First-principles data

According to r2SCAN + T-matrix and Boltzmann transport, Cr on Hf's site in monoclinic HfO2 in P21/c (charge -1, 3 unpaired electrons, no free-carrier scattering, 1e20 defects/cm³, axes a < b < c) (remark: this method missed its lab check on dopants that give free carriers; the defect's scattering is probably a little low; leaves out scattering by the defect's spin or reorientation; the host's anharmonic force constants fit less well than usual) has a lattice contribution to the thermal conductivity parallel to a at 300 K of 12.0 W/mK, a lattice contribution to the thermal conductivity along [010] at 300 K of 13.3 W/mK and a κ_lat normal to the ab plane at 300 K of 10.2 W/mK. At the HSE06 (partly with r2SCAN force constants) + T-matrix and Boltzmann transport level, interstitial Fe in wurtzite ZnO in P63mc (charge +2, 4 unpaired electrons, no free-carrier scattering, averaged over directions) (remark: the same calculation in r2SCAN missed its lab check on dopants that give free carriers; the defect's scattering is probably a little low; leaves out scattering by the defect's spin or reorientation) shows a κ_lat(300 K) at a defect concentration of 1×10¹⁷ cm⁻³ of 54.0 W/mK, a lattice component of the thermal conductivity at 300 K with 1 × 10¹⁸ defects per cm³ of 53.2 W/mK, a 300 K lattice thermal conductivity at a defect density of 1E19 cm-3 of 47.4 W/mK, a phonon thermal conductivity at 300 K and a defect density of 1 × 10²⁰ cm⁻³ of 28.5 W/mK and a 300 K lattice thermal conductivity at a defect density of 1E21 cm-3 of 10.4 W/mK. According to HSE06 (partly with r2SCAN force constants) + T-matrix and Boltzmann transport, a selenium-for-oxygen substitution (SeO) in α-Al₂O₃ (1E20 defects/cm3 of charge +4, Se shifted off its lattice site (interstitial-like, adjacent vacancy), no phonon scattering by carriers, direction-averaged) (remark: the same calculation in r2SCAN missed its lab check on dopants that give free carriers) has a phonon thermal conductivity at 300 K with the defect's mass mismatch but unchanged force constants of 31.0 W/mK. According to r2SCAN + T-matrix and Boltzmann transport, iron in an interstitial position (Feᵢ) in GaN (charge state +3, 5 unpaired electrons, free-carrier scattering neglected, directionally averaged) (remark: this method missed its lab check on dopants that give free carriers; the defect's scattering is probably a little low; leaves out scattering by the defect's spin or reorientation) has a κ_lat(300 K) at a defect concentration of 1×10¹⁷ cm⁻³ of 240 W/mK, a lattice component of the thermal conductivity at 300 K with 1 × 10¹⁸ defects per cm³ of 233 W/mK, a 300 K lattice thermal conductivity at a defect density of 1E19 cm-3 of 189 W/mK, a phonon thermal conductivity at 300 K and a defect density of 1 × 10²⁰ cm⁻³ of 97.9 W/mK and a 300 K lattice thermal conductivity at a defect density of 1E21 cm-3 of 39.4 W/mK.